First-principles data

When Sb4S3Te3 (space group P2/m) is calculated with r2SCAN+D3(BJ), the mean interlayer distance is 10.10 angstrom. When ScSb3Se4Te2 (space group Cm) is calculated with r2SCAN+D3(BJ), the mean interlayer distance is 9.804 angstrom. When VPt2SSe5 (space group Cm) is calculated with r2SCAN+D3(BJ), the mean interlayer distance is 5.667 angstrom. When Ta₇Se₁₂ (space group C2/m, No. 12) is calculated with r2SCAN+D3(BJ), the mean interlayer distance is 12.95 angstrom. When Ga₆Se₅S (space group Cm, No. 8) is calculated with r2SCAN+D3(BJ), the mean interlayer distance is 8.006 angstrom. When CoTeI (space group P2₁/m, No. 11) is calculated with r2SCAN+rVV10, the mean interlayer distance is 6.285 angstrom. We ran HSE06+D3 on ZrSn2S5Se (space group Cm) and found that its mean interlayer distance is 6.167 angstrom. When W3Mo2S6Se4 (space group Cm) is calculated with r2SCAN+D3(BJ), the mean interlayer distance is 6.346 angstrom. When Hf3TaSe4Te4 (space group Cm) is calculated with r2SCAN+D3(BJ), the mean interlayer distance is 6.586 angstrom. When Sb₂SeTe₂ (space group P2₁/m, No. 11) is calculated with HSE06+D3, the mean interlayer distance is 10.15 angstrom. We ran r2SCAN+rVV10 on Bi₂Sb₂Ga₂Te₉ (space group C2/m, No. 12) and found that its mean interlayer distance is 10.34 angstrom. When Bi₂OS₂ (space group C2/m, No. 12) is calculated with HSE06+D3, the mean interlayer distance is 5.382 angstrom.